DFT (r2SCAN) run on HeSc18Si54 (space group Pm), nonmagnetic calculation finished: calculated E_gap = 0.00 eV
DFT (r2SCAN) run on Ba12Si3O5 (space group Ia-3d), (100) surface finished: non-dissociative H2 adsorption energy with the r2SCAN functional = -0.18 eV
DFT (r2SCAN) run on MgIrIn4 (space group I4/mcm) finished: magnetization M = 0.00 Bohr magnetons per atom
DFT (r2SCAN) run on Sc2TeS2 (space group Immm) finished: bulk modulus K = 55 GPa
DFT (r2SCAN) run on LuNiO3(1 1 1) slab (space group Pnma) finished: work function Φ = 5.98 eV
r2SCAN+rVV10 run on Ba6Pt3Bi (space group P21/m) finished: magnetization M = 0.00 Bohr magnetons per atom
the study of adsorption in HSE06+D4 (starting from r2SCAN's structures) run on CdAs2O6(10-11) slab (space group P-31m) finished: adsorption energy E_ads of H2O calculated using HSE06 with the D4 dispersion correction = -1.30 eV
DFT (r2SCAN) run on Nb2Te (space group C2/m) finished: D_calc = 8.28 g/cm^3, formation energy with respect to competing phases = 19 meV atom⁻¹, cohesive energy = 5.37 eV per atom, density of states at the Fermi level = 0.51 per eV per atom
r2SCAN+rVV10 run on ordered Cd0.8Zn0.2S (space group I-4m2) finished: calculated E_gap = 1.64 eV
r2SCAN+DMFT at 600 K with a fixed double counting, paramagnetic run on Fe21Al2B6 (space group Fm-3m), double counting: fixed, kelvin: 600 finished: charge gap of the paramagnetic DMFT solution = 0.0 eV
G0W0 with spin-orbit coupling run on In28Ga3AlO48 (space group P-1) finished: calculated E_gap = 3.03 eV
r2SCAN+U+rVV10 run on Cu3Mg(OH)6Cl2 (space group P-3m1) finished: calculated minimum direct band gap = 2.46 eV